First-principles data

Si→In substitution at the PtSi(001)/Si(001) junction interface, sheet concentration of 0.84×10¹⁴ atoms/cm² by r²SCAN (remark: an idealized interface; this method failed its lab check) -> energy change on moving the impurity from the main interface site to a substitutional site in the silicon interior 1.79 eV, energy at the substitutional site in the seventh Si atomic layer relative to the main interface site 1.79 eV, site energy when replacing a host atom in the third silicon atomic layer, with the main interface site taken as zero 1.28 eV, total energy with the impurity replacing Si in the first atomic layer of Si minus that with it at the main interface site 0.22 eV, ΔE (substituting for Si in PtSi atomic layer 2, relative to the main interface site) 0.00 eV, impurity energy on the Si sublattice in the fourth atomic plane of PtSi, referenced to the principal interfacial site 0.17 eV
(0001)-oriented Y3Ge5 contact on (111)-oriented germanium, with antimony substituted for germanium at the interface, sheet concentration of 1.2×10¹⁴ atoms/cm² by r²SCAN (remark: an idealized interface; this method failed its lab check) -> energy change on moving the impurity from the main interface site to a substitutional site in the germanium interior 0.83 eV, substitutional dopant energy in the sixth germanium atomic layer from the interface, referenced to the primary interface site 0.76 eV, site energy when replacing a host atom in the third germanium atomic layer, with the main interface site taken as zero 0.71 eV, substitutional impurity energy in the second atomic plane of germanium, referenced to the principal interface site 0.45 eV, ΔE (substituting for Ge in Y3Ge5 atomic layer 2, relative to the main interface site) 0.00 eV, dopant energy on the Ge sublattice deep inside Y3Ge5, relative to the primary interface site -0.04 eV
(010)-oriented TiGe2 contact on (001)-oriented germanium, with arsenic substituted for germanium at the interface, sheet concentration of 1.24×10¹⁴ atoms/cm² by r²SCAN (remark: the contact is strongly strained; an idealized interface; this method failed its lab check) -> ΔE vs. main interface site (Ge site, 3rd atomic layer of TiGe2) 0.07 eV, dopant energy on the Ge sublattice deep inside TiGe2, relative to the primary interface site 0.28 eV
Ge/Si(111) heterojunction with N on an interfacial Ge or Si site, sheet concentration of 1.95×10¹⁴ atoms/cm² by r²SCAN (remark: another sort of site lies lower) -> total energy with the impurity replacing Ge in the first atomic layer of Ge minus that with it at the main interface site 0.25 eV, energy change on moving the impurity from the main interface site to a substitutional site in the germanium interior 0.58 eV
(111)-oriented TiSi contact on (001)-oriented silicon, with arsenic substituted for silicon at the interface, sheet concentration of 1.12×10¹⁴ atoms/cm² by r²SCAN (remark: an idealized interface; this method failed its lab check) -> ΔE (substituting for Si in TiSi atomic layer 2, relative to the main interface site) 0.00 eV, dopant energy on the Si sublattice deep inside TiSi, relative to the primary interface site 0.63 eV
Cl as an interstitial at the interface of TiN(001) on Si(001), 1.35×10¹⁴ per cm² by r²SCAN (remark: the contact is strongly strained; a lone dopant may differ; an idealized interface; this method failed its lab check) -> interstitial energy in the silicon interior with respect to the main interface site 3.40 eV, total energy with the impurity replacing Si in the first atomic layer of Si minus that with it at the main interface site -0.05 eV, interstitial site energy at the interface, referenced to the main interface site 0.00 eV, energy of an interstitial in bulk TiN relative to the main interface site 10.39 eV
Si(110)/SiO2 interface with interstitial Cu, graded model, sheet concentration of 1.59×10¹⁴ atoms/cm² by HSE06 (remark: another sort of site lies lower; a nearly equal site gives another shift; energies inside the oxide are probably several eV too high; an idealized interface; this method failed its lab check) -> interstitial energy in the silicon interior with respect to the main interface site 0.02 eV, interstitial site energy at the interface, referenced to the main interface site 0.00 eV, site preference energy for O substitution in the interface, measured from the main interface site -0.31 eV
O_C at the TiC(111)/4H-SiC(0001) interface, sheet concentration of 3.05×10¹⁴ atoms/cm² by r²SCAN (remark: a lone dopant may differ; an idealized interface; this method failed its lab check on Si and Ge) -> substitutional site energy on the C site in the interior of 4H-SiC, relative to the main interface site 3.63 eV, E(X_C, sixth atomic layer, 4H-SiC) − E(main interface site) 3.62 eV, ΔE(X_C, 4th atomic layer of 4H-SiC) vs. main interface site 3.80 eV, substitutional impurity energy on the C site in the second atomic layer of 4H-SiC, relative to the main interface site 2.05 eV, ΔE (substituting for C in TiC atomic layer 2, relative to the main interface site) 0.00 eV, dopant energy on the C sublattice deep inside TiC, relative to the primary interface site -0.60 eV
Bi-doped CoSi2/Si(001) interface, 7-fold model (Bi on Si site), sheet concentration of 1.69×10¹⁴ atoms/cm² by r²SCAN (remark: the contact is strongly strained; an idealized interface; this method failed its lab check) -> energy change on moving the impurity from the main interface site to a substitutional site in the silicon interior 0.52 eV, energy at the substitutional site in the seventh Si atomic layer relative to the main interface site 0.39 eV, site energy when replacing a host atom in the third silicon atomic layer, with the main interface site taken as zero 0.00 eV, substitutional impurity energy in the second atomic plane of silicon, referenced to the principal interface site 0.25 eV, total energy with the impurity replacing Si in the first atomic layer of Si minus that with it at the main interface site 0.50 eV, interstitial site energy at the interface, referenced to the main interface site 0.05 eV
interstitial Fe at the SiO2/Si(001) interface, rough model, sheet concentration of 1.69×10¹⁴ atoms/cm² by r²SCAN (remark: a nearly equal site gives another shift; energies inside the oxide are probably several eV too high; an idealized interface; this method failed its lab check) -> interstitial energy in the silicon interior with respect to the main interface site -0.05 eV, interstitial site energy at the interface, referenced to the main interface site 0.00 eV, energy of an interstitial in bulk SiO2 relative to the main interface site 2.74 eV, dopant energy on the O sublattice deep inside SiO2, relative to the primary interface site 2.75 eV
S replacing N at the interface between AlN and the GaN(0001) substrate, sheet concentration of 2.85×10¹⁴ atoms/cm² by HSE06 -> dopant energy on the N sublattice deep inside GaN, relative to the primary interface site 0.00 eV, impurity energy on the N sublattice in the fourth atomic plane of GaN, referenced to the principal interfacial site 0.00 eV, ΔE (substituting for N in GaN atomic layer 2, relative to the main interface site) 0.07 eV, dopant energy on the N sublattice deep inside AlN, relative to the primary interface site 0.56 eV
(0001)-oriented Y3Si5 contact on (111)-oriented silicon, with indium substituted for silicon at the interface, sheet concentration of 1.3×10¹⁴ atoms/cm² by r²SCAN (remark: a nearly equal site gives another shift; an idealized interface; this method failed its lab check) -> dopant energy on the Si sublattice deep inside Y3Si5, relative to the primary interface site -0.06 eV
Sn in place of Ge at the interface of NiGe(001) on Ge(001), 1.03×10¹⁴ per cm² by HSE06 (remark: the contact is strongly strained; an idealized interface; the same calculation in r2SCAN failed its lab check) -> energy change on moving the impurity from the main interface site to a substitutional site in the germanium interior 0.56 eV, site energy when replacing a host atom in the third germanium atomic layer, with the main interface site taken as zero 0.29 eV, total energy with the impurity replacing Ge in the first atomic layer of Ge minus that with it at the main interface site 0.00 eV, dopant energy on the Ge sublattice deep inside NiGe, relative to the primary interface site 0.53 eV
Si→Ga substitution at the NiSi2(001)/Si(001) junction interface, sheet concentration of 1.69×10¹⁴ atoms/cm² by r²SCAN (remark: an idealized interface; this method failed its lab check) -> dopant energy on the Si sublattice deep inside NiSi2, relative to the primary interface site -0.22 eV
Y in place of Ni at the interface of NiSi2(111) on Si(111), type B, 1.95×10¹⁴ per cm² by r²SCAN (remark: another sort of site lies lower; a lone dopant may differ; an idealized interface; this method failed its lab check) -> interstitial energy in the silicon interior with respect to the main interface site 2.39 eV, interstitial site energy at the interface, referenced to the main interface site -0.59 eV, ΔE (substituting for Ni in NiSi2 atomic layer 2, relative to the main interface site) 0.00 eV, dopant energy on the Si sublattice deep inside NiSi2, relative to the primary interface site 0.58 eV, dopant energy on the Ni sublattice deep inside NiSi2, relative to the primary interface site 2.99 eV
Cl as an interstitial at the interface of InAs on GaSb(001), 1.33×10¹⁴ per cm² by HSE06 -> interstitial site energy at the interface, referenced to the main interface site 0.00 eV
(010)-oriented ScSi contact on (001)-oriented silicon, with selenium substituted for silicon at the interface, sheet concentration of 1.69×10¹⁴ atoms/cm² by HSE06 (remark: a lone dopant may differ; an idealized interface; the same calculation in r2SCAN failed its lab check) -> energy change on moving the impurity from the main interface site to a substitutional site in the silicon interior 3.47 eV, site energy when replacing a host atom in the third silicon atomic layer, with the main interface site taken as zero 3.00 eV, total energy with the impurity replacing Si in the first atomic layer of Si minus that with it at the main interface site 0.00 eV, dopant energy on the Si sublattice deep inside ScSi, relative to the primary interface site 1.26 eV
In_(Ge,Si) at the C49-TiSi2(010)/Si0.5Ge0.5(001) interface, sheet concentration of 1.62×10¹⁴ atoms/cm² by r²SCAN (remark: a nearly equal site gives another shift; an idealized interface; this method failed its lab check) -> dopant energy on the Si sublattice deep inside Si0.5Ge0.5, relative to the primary interface site 0.96 eV, dopant energy on the Ge sublattice deep inside Si0.5Ge0.5, relative to the primary interface site 1.03 eV, ΔE (replacing Si in Si0.5Ge0.5 atomic layer 6, with respect to the main interface site) 0.91 eV, ΔE vs. main interface site (Si site, 3rd atomic layer of Si0.5Ge0.5) 0.56 eV, energy on the Ge site in the first atomic layer of Si0.5Ge0.5 relative to the main interface site 0.00 eV, energy on the Si site in the first atomic layer of Si0.5Ge0.5 relative to the main interface site 0.00 eV
H as an interstitial at the interface of TiSi(101) on Si(001), 1.69×10¹⁴ per cm² by HSE06 (remark: an idealized interface; the same calculation in r2SCAN failed its lab check) -> interstitial energy in the silicon interior with respect to the main interface site 1.56 eV, interstitial site energy at the interface, referenced to the main interface site -0.01 eV, energy of an interstitial in bulk TiSi relative to the main interface site 0.00 eV
W substituting for Ti at the TiSi(101)/Si(001) interface, sheet concentration of 1.69×10¹⁴ atoms/cm² by r²SCAN (remark: an idealized interface; this method failed its lab check) -> interstitial energy in the silicon interior with respect to the main interface site 3.73 eV, energy on the Ti site in the first atomic layer of TiSi relative to the main interface site 0.38 eV, ΔE (substituting for Ti in TiSi atomic layer 2, relative to the main interface site) 0.00 eV, ΔE vs. main interface site (Ti site, 3rd atomic layer of TiSi) 0.26 eV, dopant energy on the Ti sublattice deep inside TiSi, relative to the primary interface site 0.08 eV
Hf substituting for Ni at the NiSi(100)/Si(111) interface, sheet concentration of 1.3×10¹⁴ atoms/cm² by r²SCAN (remark: another sort of site lies lower; the contact is strongly strained; an idealized interface; this method failed its lab check) -> energy change on moving the impurity from the main interface site to a substitutional site in the silicon interior 2.63 eV, interstitial energy in the silicon interior with respect to the main interface site 2.61 eV, energy on the Ni site in the first atomic layer of NiSi relative to the main interface site 0.37 eV, ΔE (substituting for Si in NiSi atomic layer 2, relative to the main interface site) -0.60 eV, impurity energy on the Ni sublattice in the fourth atomic plane of NiSi, referenced to the principal interfacial site 0.00 eV, dopant energy on the Ni sublattice deep inside NiSi, relative to the primary interface site 1.06 eV
Na as an interstitial at the interface of GaAs on Ge(110), 1.46×10¹⁴ per cm² by r²SCAN -> interstitial energy in the germanium interior with respect to the main interface site 0.14 eV, interstitial site energy at the interface, referenced to the main interface site 0.00 eV, energy of an interstitial in bulk GaAs relative to the main interface site 0.13 eV
Ga_Si substitutional defect at the Si(001)-SiO2 interface, rough-interface model, sheet concentration of 1.69×10¹⁴ atoms/cm² by r²SCAN (remark: energies inside the insulator are largely the cost of charging the slab; an idealized interface; this method failed its lab check) -> energy change on moving the impurity from the main interface site to a substitutional site in the silicon interior 0.16 eV, substitutional dopant energy in the sixth silicon atomic layer from the interface, referenced to the primary interface site 0.18 eV, site energy when replacing a host atom in the third silicon atomic layer, with the main interface site taken as zero 0.00 eV, total energy with the impurity replacing Si in the first atomic layer of Si minus that with it at the main interface site 0.48 eV, substitutional impurity energy in the second atomic plane of silicon, referenced to the principal interface site 0.09 eV, energy of an interstitial in bulk SiO2 relative to the main interface site 1.84 eV
Sn in place of Ge or Si at the interface of SiO2 on Si0.75Ge0.25(001), 1.66×10¹⁴ per cm² by r²SCAN (remark: energies inside the oxide are probably several eV too high; an idealized interface; this method failed its lab check) -> dopant energy on the Si sublattice deep inside SiO2, relative to the primary interface site 4.41 eV, dopant energy on the O sublattice deep inside SiO2, relative to the primary interface site 2.43 eV